Crystal & Space group & Case & Theory & Remark & Result \\
\hline
filled skutterudite KRu₄Sb₁₂ & - & - & DFT (r2SCAN) & - & formation energy per atom -0.26 eV/atom \\
Ti₂Os₃As & P3̄m1 & - & DFT (r2SCAN) & - & K_0 248 GPa \\
Ni3CoTe8 & C2/m & - & DFT (r2SCAN) & - & average volume per atom 23.6 Å3/atom \\
Ba5SrMg2Si4O16 & C2/m & - & DFT (r2SCAN) & - & average volume per atom 14.0 Å3/atom \\
Sc₁₂Co₆Sb & Im3̄ & - & DFT (r2SCAN) & - & formation energy per atom -0.29 eV/atom \\
Pb₂Y₂O₇(331) slab & Fd3̄m & - & DFT (r2SCAN) & may be polar & surface energy γ 1.14 J/m2 \\
CsPtGa₄Ge₂ & P4/mmm & face: (0 0 1) & r²SCAN+rVV10 & - & weighted surface energy of the Wulff shape 0.62 J/m2; percentage area of the main crystallographic form in the equilibrium habit 34 %; Wulff shape flatness 1.71; elongation of the equilibrium morphology 1; sphericity (Wulff construction) 0.90; 5 nm particle formation energy -0.195 eV/atom \\
CrO(PO₄) & P4/n & - & hybrid DFT (HSE06) & - & calculated band gap 2.86 eV \\
Zn3SeS2 & I-4m2 & (116) surface & DFT (r2SCAN) & - & surface energy γ 0.49 J/m2 \\
Ca₁₆Si₃BiSbTe₇ & P1 & neutral Te-site vacancy, Te-rich chemical potentials & DFT (r2SCAN) & - & defect formation energy 4.24 eV \\
VBO₄ & I4̄ & - & DD-r²SCANH & - & lowest direct band-to-band transition energy minus band gap in DD-r2SCANH 0.00 eV \\
K2Na6Mg7ZnH24 & R-3 & - & DFT (r2SCAN) & - & formation energy per atom -0.28 eV/atom \\
Y₁₂RuGe₈Si₃(001) slab & Amm2 & - & DFT (r2SCAN) & - & adsorption energy of intact N₂ (r²SCAN) -2.13 eV \\
Nb2GaC MAX phase & P63/mmc & interstitial He & DFT (r2SCAN) & - & binding energy (BE) of one additional He atom -2.96 eV; relaxation volume Ω_rel of an interstitial helium atom 7.3 Å^3; change in total magnetization of the cell upon insertion of one He atom 0.00 μ_B \\
Ta₅Re₂Pd(100) slab & P4/mmm & - & DFT (r2SCAN) & - & surface energy γ 2.76 J/m2 \\
Sr₃Ga₂O₆ & I4/mmm & - & r²SCAN+rVV10 & - & total magnetic moment per atom 0.00 μB per atom \\